Calculated properties

DFT (r2SCAN) run on Li2PbF4 (space group I-42m) finished: cell volume per atom = 13.7 Å³/atom
DFT (r2SCAN) run on Sr4N2Te (space group C2/m) finished: net spin moment = 0.00 μB/atom
r2SCAN, harmonic run on LiSr3TaO6 (space group R-3c) finished: r²SCAN average force constant of strontium = 130 N/m
hybrid DFT (HSE06) run on Bi2ICl (space group C2/m) finished: calculated smallest direct band-gap energy Eg,dir = 1.30 eV
r2SCAN+rVV10 run on PbBI5 (space group P4/n) finished: highest hole effective mass in any crystal direction = 1.35 mₑ, energy separation between the highest and second-highest valence bands at the VBM k-point = 0.00 eV, smallest vertical gap to the next band up among states near the conduction band edge = 0.00 eV, smallest energy separation to the next band among states near the valence band maximum = 0.00 eV, limited density-of-states mass mde for electrons = 1.97 mₑ
DFT (r2SCAN) run on AlGa2Zn3 (space group P6_3/mmc, No. 194) finished: density = 6.44 g/cc, cohesion energy = 2.20 eV atom⁻¹, Fermi-level density of states = 0.345 per eV per atom
DFT (r2SCAN) run on BaGeF6 (space group R-3m, No. 166) finished: high-frequency relative permittivity = 2.25, lowest zone-center optical phonon frequency = -35 cm^-1, highest zone-centre phonon wavenumber with the longitudinal-optical (LO) correction = 653 cm^-1
DFT (r2SCAN) run on Na2UTe2O10 (space group C2/m) finished: ΔHf = -1.87 eV atom⁻¹
DFT (r2SCAN) run on ZnMgCs4O4 (space group I222, No. 23) finished: ΔHf = -1.60 eV atom⁻¹
hybrid DFT (HSE06) run on WTaRbO6 (space group Imma, No. 74) finished: calculated E_gap = 4.24 eV; vs experimental value: WTaRbO6 (Fd-3m): band gap 3.8 eV (powder)
G0W0 with spin-orbit coupling run on InGeS (space group R-3m) finished: calculated E_gap = 1.09 eV
DFT (r2SCAN) run on RbTaF6 (space group R-3) finished: density = 4.85 g/cc